Simulation summary

Ti₂WSi₂C₅ (R3m, rhombohedral), nitrogen atom occupying a carbon lattice site (site 3 of 5), 1-in-20 replacement by HSE12s (remark: doubtful: the cells may differ in a second way, such as a distortion that only some of them made, so their differences needn't come from the stated change) => DOS near E_F (about ±0.4 eV) 0.206 states/eV per atom
BiGaCsH (P3m1, trigonal) by r²SCAN => lattice parameter a 4.564 Å, c-axis length 6.676 Å
BiAg₂SbSe₄ (Imma, orthorhombic), (110) slab, 5.7-Å-thick slab by r²SCAN => E_surf 0.18 J m⁻²
La₂Te₅ (P2₁/m, monoclinic), selenium atom occupying a tellurium lattice site (site 5 of 5), 1-in-20 replacement by HSE06+D3(BJ) => DOS near E_F (about ±0.4 eV) 0.189 states/eV per atom